Calculated properties

AlNTi2 MAX phase | DFT (r2SCAN) | density of electronic states g(E) within roughly 0.4 eV on either side of the Fermi level 0.426 states/eV per atom
TiMo2RuCN [Pmm2], 2 + 2 superlattice | DFT (r2SCAN) | density of electronic states g(E) within roughly 0.4 eV on either side of the Fermi level 0.526 states/eV per atom
B4CoFeNi2 [Pmm2], (2,2) superlattice | DFT-LDA | density of electronic states g(E) within roughly 0.4 eV on either side of the Fermi level 0.500 states/eV per atom | near-E_F spin polarization -5.55 % | maximum local spin moment 0.625 μB
CHf2N3Zr2 [Cm], (4,4) superlattice | vdW-DF-cx | density of electronic states g(E) within roughly 0.4 eV on either side of the Fermi level 0.270 states/eV per atom
CoCu [P-3m1] | DFT (PBE) | density of electronic states g(E) within roughly 0.4 eV on either side of the Fermi level 0.670 states/eV per atom | near-E_F spin polarization -49.11 % | maximum local spin moment 1.633 μB
AgMo2Ni [Pmm2] | PW91 | density of electronic states g(E) within roughly 0.4 eV on either side of the Fermi level 0.836 states/eV per atom
AgAuCu2Sn2 [P4/mmm], (2,2) superlattice | DFT-LDA | density of electronic states g(E) within roughly 0.4 eV on either side of the Fermi level 0.338 states/eV per atom
AsIn3NP [P3m1] | PBE+D3(BJ) | density of electronic states g(E) within roughly 0.4 eV on either side of the Fermi level 0.121 states/eV per atom
NbS4W [P-6m2] | DFT (PBE) (remark: doubtful) | density of electronic states g(E) within roughly 0.4 eV on either side of the Fermi level 0.360 states/eV per atom
Pt [Fm-3m] | RPBE | density of electronic states g(E) within roughly 0.4 eV on either side of the Fermi level 1.556 states/eV per atom | directionally averaged bare plasma frequency 8.449 eV | direction-averaged ρλ 3.611 10⁻¹⁶ Ω m² [measured: plasma energy 5.15 eV (fcc, optical)]
HfN3NbTi [P3m1] | DFT (PBE) | density of electronic states g(E) within roughly 0.4 eV on either side of the Fermi level 0.381 states/eV per atom
Cr2N6NbTi2V [P-3m1], (2,2) superlattice | DFT (PBEsol) | density of electronic states g(E) within roughly 0.4 eV on either side of the Fermi level 0.561 states/eV per atom | near-E_F spin polarization 13.93 % | maximum local spin moment 2.191 μB